Calculated properties

MoONCl₃* + H* → MoONCl₂* + HCl* on the Mo/N-terminated β-Mo₂N(001) surface | optB88-vdW//rev-vdW-DF2 (remark: this method puts whole depositions too far uphill) | reaction energy (each species adsorbed separately) 0.52 eV
the Σ13 (0001) twist grain boundary in hcp Ru | GGA-PBEsol (remark: the same calculation in r2SCAN missed its lab check) | grain boundary energy 1.206 J/m²
a-SiO₂ with an OH site density of 4.1 sites/nm², reaction O-H* + HfCp2Cl2 → O-Hf(C5H5)Cl2* + CpH (HfCp2Cl2 = dichlorobis(cyclopentadienyl)hafnium) at a full inhibitor layer of acetic acid (bound by AcOH + OH* → C2H3O2* + H2O; 3.4 per nm²), less one molecule per cell,, 1.45 nm² supercell, gas pressure 10 Pa | transition-state theory on r²SCAN+rVV10 (remark: not checked against measurements; one patch of a glass that a learned potential made; the slab has a lower form; with estimated vibrations) | log10 of the net rate per site in s⁻¹, ignoring competing reactions (150 °C) -12.5 | log10 of the net rate per site in s⁻¹, ignoring competing reactions (250 °C) -10.7 | log10 of the net rate per site in s⁻¹, ignoring competing reactions (350 °C) -9.5
InGaZnO₄ (amorphous, 6.9 surface OH per nm²), O atom (in CO; bonded to C, and to Zn of the surface) of reacted CO (turned into CHO2 (with OH from the slab, on In and Zn)), adsorbate coverage of 0.86 per nm² | PBEsol ΔSCF on r²SCAN+rVV10 geometries (remark: not checked against measurements; one small patch, and a learned potential made the glass; the surface is metastable, as it has a lower form; other products may be lower) | core-level O 1s binding-energy shift (relative to O bonded to C in gaseous CO) -5.50 eV
a-HfO₂ with an OH site density of 6.7 sites/nm², reaction O-H* + HfCl4 → O-HfCl3* + HCl at a full inhibitor layer of CF3COOH (bound by CF3COOH + OH* → C2O2F3* + H2O; 4.2 per nm²), less one molecule per cell,, 1.19 nm² supercell, gas pressure 10 Pa | transition-state theory on optB88-vdW//r²SCAN+rVV10 (remark: not checked against measurements; from a constrained structure, not a true saddle; one patch of a glass that a learned potential made; the products lie above the transition state; with estimated vibrations) | log10 of the net rate per site in s⁻¹, ignoring competing reactions (150 °C) -1.6 | log10 of the net rate per site in s⁻¹, ignoring competing reactions (250 °C) -0.9 | log10 of the net rate per site in s⁻¹, ignoring competing reactions (350 °C) -0.5
the aqueous conversion of [Fe(CH5N)(H2O)5]³⁺ (octahedral, sextet, ligand bound by 1 amine N) to [Fe(CH5N)(H2O)6]³⁺ (pentagonal bipyramidal, sextet, ligand bound by 1 amine N), balanced by liquid water; ligand, in any protonation state: methylamine | ωB97M-V/SMD//B3LYP-D4 with no outer waters (remark: not checked against measurements) | standard Gibbs energy change at 25 °C 39.1 kJ/mol
ZrO₂ (Pca2₁) doped with Ti at 12.5% of the cation sublattice, (111) film, in-plane biaxial strain -2%, a single quasi-random Zr₂₈Ti₄O₆₄ configuration | r²SCAN+rVV10 | mean Born effective charge of Ti 5.27 e | mean Born effective charge of Zr 5.42 e | mean Born effective charge of O -2.70 e
O at the asymmetric 35.4° grain boundary (1 -4 1)/(-11 -4 5) (Σ27) in fcc Cu, minimum-energy arrangement found, solute density 4.92 atoms nm⁻² | RPBE (remark: not checked against measurements; the solute changed the boundary's structure; a lower structure may exist) | segregation energy from its most stable site in bulk Cu (negative if bound) (mean per solute atom) -1.16 eV
clean TiN (100) facet, (2,4-dimethylpentadienyl)(ethylcyclopentadienyl)ruthenium adsorbed on a full inhibitor layer of butanal (bound by butanal → C4H7O* + ½ H2; 5.6 per nm²), 1.78 nm² supercell, gas pressure 10 Pa | transition-state theory on rev-vdW-DF2//r²SCAN+rVV10 (remark: not checked against measurements; with estimated vibrations) | log10 of the equilibrium fractional coverage by the intact molecule, ignoring reactions (250 °C) -10.9
amorphous InGaZnO_x (In/Ga/Zn molar ratio 1/4/1), O atom (bonded to 1 In and 2 Ga at 1.88 to 2.11 Å), quenched structure 2, no defects | r²SCAN (remark: such values missed their lab check; a learned potential made the glass) | quadrupole coupling C_Q of ¹⁷O 5.05 MHz | field-gradient asymmetry η 0.34
gas-phase dissociation PhEt⁺ → CH2Ph⁺ + CH3, parent molecule: ethylbenzene | ωB97M-V//ωB97X-D3(BJ) (remark: not checked against measurements) | dissociation energy at 0 K 1.92 eV
α-Al2O3 [R-3c], Si on Al's site, charge 0, spin 1/2, about C3 symmetry | HSE06 (remark: this charge is never the stable one) | net spin on all the Al atoms 0.03 electrons | net spin on all the O atoms 0.46 electrons | net spin on all the Si atoms 0.51 electrons
indium monophosphide, Cuᵢ center, μi = μi(pure element) for every species | HSE06 (remark: a lower state may be missing; not checked against measurements) | formation energy with Fermi level in mid gap 0.82 eV | most stable charge with Fermi level in mid gap 1 e | formation energy with Fermi level at valence band top (charge +1) 0.12 eV
free pair of neutral manganese and rhodium atoms, lowest electronic state found, relative to the separated-atom limit | scalar-relativistic CCSD(T) (remark: not checked against measurements) | interaction energy (1.3 Å apart) 22.34 eV | interaction energy (1.4 Å apart) 13.03 eV | interaction energy (1.6 Å apart) 3.699 eV | interaction energy (1.8 Å apart) 0.099 eV | interaction energy (2 Å apart) -0.993 eV
unsupported 5-cation-layer ZrO₂ (1̄11) slab cleaved from the monoclinic P21/c phase, adsorbate-free (1 × 2) surface unit cell | PBEsol on r²SCAN+rVV10 geometries (remark: not checked against measurements) | surface energy (mean of both faces) 1.08 J/m² | energy relative to the bulk monoclinic (P21/c) phase 299.6 meV per cation | magnitude of the difference between its faces' vacuum levels 0.00 eV
the gas-phase dissociative ionization e⁻ + Hf(CH2SiMe3)Cl3 → HfCl3⁺ + CH2SiMe3 + 2 e⁻ | B2GP-PLYP-D3(BJ)//ωB97X-D3(BJ) (remark: not checked against measurements) | thermochemical threshold energy at 0 K 11.38 eV
otherwise Cl-covered Si(001)-2×1, reaction PCl3(g) → PCl2* + Cl* (dissociative adsorption) at the two atoms of one dimer (bare Si and bare Si), 2.36 nm² cell | transition-state theory on HSE06-D3(BJ)//r²SCAN+rVV10 with a ωB97M-V cluster correction (remark: r2SCAN+rVV10 missed its lab check on barriers) | log10 of the rate constant of crossing the barrier in s⁻¹ (from the adsorbed state, 1000 °C) 12.2
CH₃CH(CH₃)NH* → CH₃CH(CH₃)N* + H* on Al/Ni-terminated NiAl(110) | r²SCAN+rVV10//rev-vdW-DF2 (remark: the same calculation in rev-vdW-DF2 missed its lab check) | activation barrier from the adsorbed reactant 0.86 eV
adsorbed CHCOH on Ir(211) | rev-vdW-DF2 | shortest bond from adsorbate C to surface Ir 2.08 Å | C-H bond length within the adsorbate 1.10 Å | C-C bond length within the adsorbate 1.46 Å | C-O bond length within the adsorbate 1.36 Å | O-H bond length within the adsorbate 0.98 Å
8-formula-unit anatase TiO₂ cell containing 1 substitutional Bi_Ti and 1 interstitial H_i, energetically most favorable arrangement found, stress-free cell (P1), referred to ideal anatase axes with a ≤ b, mechanically clamped single-domain response at 0 K | LDA (remark: the same calculation in r2SCAN+rVV10 missed its lab check; the cell is polar, so this may be a frozen ferroelectric's response) | lowest principal static permittivity 26.0 | middle principal static permittivity 34.4 | highest principal static permittivity 42.0
MoP [P-6m2], H migration by the interstitial mechanism, at the highest saddle for diffusion along [001], H next to 2 P and 2 Mo | r²SCAN | shortest H-P distance 1.73 Å | shortest H-Mo distance 1.82 Å | distance of H from the nearest ideal P site 1.63 Å | length of H's hop 1.80 Å
gas-phase ion-pair formation e⁻ + Zr(CF3)(OMe)3 → Zr(CF3)(OMe)2⁺ (rearranged) + OCH3⁻ + e⁻ | r²SCAN-D4//ωB97X-D3(BJ) (remark: not checked against measurements) | thermochemical threshold energy at 0 K 8.52 eV
SiO2 on the polar faces of 4H-SiC, Si atom (bonded to 2 O at 1.61 to 1.68 Å and 1 C at 1.88 Å; 1.5 Å from the defect's centre; 1.1 Å into the amorphous SiO2 from the interface at the C face (000-1) of 4H-SiC) at an O vacancy (charge 0; 1.7 Å into the amorphous SiO2 from the interface at the C face (000-1) of 4H-SiC) in a stack | PBEsol ΔSCF on HSE06 geometries (remark: atoms' shifts narrowly missed their lab check; one small model of the interface; the frozen core made Si's shifts 12% too large in test molecules; includes this model's interface dipole) | core-level Si 2p binding-energy shift (relative to the mean line inside the 4H-SiC without the defect) 1.19 eV | initial-state part of the Si 2p shift (relative to the mean line inside the 4H-SiC without the defect) 0.98 eV | final-state (screening) part of the Si 2p shift (relative to the mean line inside the 4H-SiC without the defect) 0.21 eV
a-Si₃N₄ surface bearing 4.3 NH₂ groups and 4.3 NH groups per nm², reaction RuCpEt(CO)2 → RuC9H10O2* (in which the surface's Si-N bond parts; RuCpEt(CO)2 = dicarbonyl(cyclopentadienyl)(ethyl)ruthenium) at a full inhibitor layer of acetylacetone (enol) (bound by Hacac + NH2* → C5H7O2* + NH3; 3.4 per nm²), surface cell area 1.16 nm² | r²SCAN+rVV10 (remark: not checked against measurements; from a constrained structure, not a true saddle; its edge-sharing tetrahedra may be unusually reactive; one patch of a glass that a learned potential made; the slab has a lower form) | transition-state energy (relative to the separated reactants) 4.71 eV | activation barrier (from the adsorbed state) 5.38 eV | shift of the transition-state energy by the inhibitor (inhibited less uninhibited surface, each at its best site) 4.35 eV
reaction Ta((CH3)3CN)(N(CH3)2)3(g) + 3/2 [Al(N(CH3)2)3]2(g) → Al3Ta(s) + CH3C(CH2)CH3(g) + 13/2 HN(CH3)2(g) + 9/2 CH3NCH2(g) + 2 HCN(g) + 3/2 H2(g) | r²SCAN+rVV10//rev-vdW-DF2 (remark: this method missed its lab check, putting depositions too far uphill) | electronic reaction energy 15.97 eV | reaction free energy with each gas at 1 bar (200 °C) 4.89 eV | reaction free energy with each gas at 1 bar (300 °C) 2.81 eV | reaction free energy with each gas at 1 bar (400 °C) 0.74 eV
P63mc GaN containing 1.2×10²¹ cm⁻³ of Be_Ga substitutional defects (2.78% of Ga sites), periodically doped with neutral impurities, r2SCAN cell parameters from before doping, excluding SOC | LAK on r²SCAN geometries (remark: the same calculation in HSE06 missed its lab check) | optical effective mass along c (undoped host with as many holes in rigid bands) 1.47 m_e | optical effective mass perpendicular to c (undoped host with as many holes in rigid bands) 1.45 m_e
gas-phase reaction W(CO)5(NH3) → W(CO)4(NH3) + CO | a collision-limit estimate on ωB97M-V//PBE0-D3(BJ) (remark: not checked against measurements) | log10 of an upper bound on the high-pressure rate constant in s⁻¹ (200 °C) 0.9 | log10 of an upper bound on the high-pressure rate constant in s⁻¹ (300 °C) 4.1 | log10 of an upper bound on the high-pressure rate constant in s⁻¹ (400 °C) 6.4
electron-impact ion-pair formation from gas-phase SiF₂Br₂ giving SiF₂Br⁺ and Br⁻ | r²SCAN-D4//ωB97X-D3(BJ) (remark: not checked against measurements) | thermochemical threshold energy at 0 K 9.21 eV
adsorbed MoCl₂ on Mo(110) | rev-vdW-DF2 | shortest bond from adsorbate Mo to surface Mo 2.46 Å | shortest bond from adsorbate Cl to surface Mo 2.53 Å | Mo-Cl bond length within the adsorbate 2.38 Å
ZnO:Ca (33.3 cat%), layered hexagonal structure with the layers fixed flat, zero stress, one Zn₃₂Ca₁₆O₄₈ special quasirandom structure (SQS) | GGA-PBEsol (remark: not checked against measurements) | lattice constant a 3.579 Å | lattice constant c 4.601 Å
an adlayer of CH3C on Rh(111), 1.01 nm² cell | rev-vdW-DF2 (remark: a forced packing, past saturation) | mean formation energy per adsorbate (10.9 per nm², against CH4(g) and H2(g)) 1.71 eV | mean formation energy per adsorbate (11.9 per nm², against CH4(g) and H2(g)) 1.99 eV
adsorbate-free Si(001)-(2×1), reaction SiH2Cl2(g) → SiHCl2* + H* (dissociative adsorption; SiHCl2 goes to the P atom and H to the Si atom) at the two atoms of one dimer (bare Si and bare P), 2.36 nm² supercell | transition-state theory on RPBE//r²SCAN+rVV10 (remark: r2SCAN+rVV10 missed its lab check on barriers; a lower path may exist) | log10 of the rate of crossing the barrier in s⁻¹ (from the gas at 1 Torr, per free site, 400 °C) -4.3 | log10 of the rate of crossing the barrier in s⁻¹ (from the gas at 1 Torr, per free site, 600 °C) -2.9 | log10 of the rate of crossing the barrier in s⁻¹ (from the gas at 1 Torr, per free site, 800 °C) -2.1 | log10 of the rate of crossing the barrier in s⁻¹ (from the gas at 1 Torr, per free site, 1000 °C) -1.4